compound  symmetry  system  method  remark  result  measured
bromellite (beryllia)  -  (10-10) face, 11.7 Å slab  HSE06@PBE  -  EA 1.08 eV  BeO (P63mc): electron affinity = 1.5 eV
Ge3Sn  P-3m1  (10-10) surface, 7.2 Å film, hydrogen-capped  PBE+D3(BJ)  doubtful: it includes the strain energy of another functional's geometry  γ (relative to bulk and molecular H2) 0.485 J/m²  -
rhombohedral CaMgS2(11-20) surface  No. 166  7.7 Å slab  HSE06@PBE  -  calculated band gap 3.31 eV  -
orthorhombic Cs3F2H  No. 71  -  PBEsol+D3(BJ)  -  directionally averaged hole effective mass (harmonic mean) 1.692 m₀  -